Calculated properties

According to HSE06, the (001) surface of Sr5Ge2N6 (C2/c) (ending in Sr over N, from the bulk band edges) has a conduction band minimum below the vacuum level of 0.15 eV.
According to r2SCAN, LaMnSbO(101) (P4/nmm, No. 129) (outermost layer Sb, subsurface MnO, from the bulk band edges) has a conduction band minimum below the vacuum level of 3.86 eV.
At the r2SCAN level, ordered AgGaTe0.5S1.5(001) (C2, No. 5) (outermost layer Ag, subsurface Te, from the bulk band edges) shows a conduction band minimum below the vacuum level of 4.14 eV.
According to r2SCAN, the (111) surface of half-Heusler TiPtSn (F-43m) (ending in Ti over Pt, from the bulk band edges) has a conduction band minimum below the vacuum level of 2.95 eV.
According to HSE06, AuAlS2(10-11) (P63/mmc, No. 194) (outermost layer a half layer of Al, subsurface S, from the bulk band edges) has a conduction band minimum below the vacuum level of 3.94 eV.
According to r²SCAN+U, the (103) surface of Ba2YFe3O8 (P4/mmm) (ending in half a plane of O over O and O, from the bulk band edges) has a conduction band minimum below the vacuum level of 3.23 eV.
At the r²SCAN+rVV10 level, a (010)-oriented surface of Au2(SeO3)2(SeO4) (Cmc21, No. 36) (outermost layer Au2Se2O4, subsurface Se, from the bulk band edges) shows a conduction band minimum below the vacuum level of 6.11 eV.
According to r²SCAN+rVV10, the (012) surface of CsAuTe (Pmma) (ending in Te over Cs, from the bulk band edges) has a conduction band minimum below the vacuum level of 2.99 eV.